{"compound": "Sc₄FeRu₃", "space_group": "Im3̄m, no. 229", "method": "DFT (r2SCAN)", "mixing energy relative to ScFe and ScRu in the Pm3̄m structure [meV atom⁻¹]": -4.823, "ν_VRH": 0.465, "vL (polycrystal) [km/s]": 4.877, "isotropic aggregate VS [km/s]": 1.249, "θD^el [K]": 166.8}